Calculated properties

Crystal  Symmetry  System  Theory  Remark  Result
zinc-blende GeSi  F-43m  S on Ge's site  DD-RSH-CAM  further charges may be stable  transition level ε(+2/+1) measured from the VBM 0.25 eV; transition level ε(+2/+1) measured down from the CBM 0.76 eV; transition level ε(+1/0) measured from the VBM 0.64 eV; donor ionization energy (+1/0) 0.37 eV
rhombohedral LaAlO<sub>3</sub>  R-3c  Hf<sub>Al</sub>-Hf<sub>Al</sub> complex  HSE06  the host may rearrange around Hf_Al–Hf_Al(0); the host may rearrange around Hf_Al–Hf_Al(-1)  acceptor ionization energy (0/-1) 5.37 eV; transition level ε(0/-1) measured down from the CBM 0.09 eV